Simulation summary

C16H8N2 (space group P-1), at 2 GPa
functional: rVV10
remark: without LO-TO splitting
top optical phonon: 3147 cm⁻¹

Cr$_3$GaC$_2$ (space group P6$_3$/mmc, no. 194), uniaxially strained by +1% along [11$\bar{2}$0]
functional: HSEsol
net moment: 1.03 μB per atom